Computed values

1. triclinic Ta3Sb5O16 (P-1, #2): PBEsol formation energy -2.06 eV per atom
2. orthorhombic Hf4TlC2Bi3 (Amm2, #38): r2SCAN density 11.80 g/cm³, energy above competing phases 76 meV/atom, cohesive energy 5.50 eV/atom, states at Fermi level 0.38 per eV per atom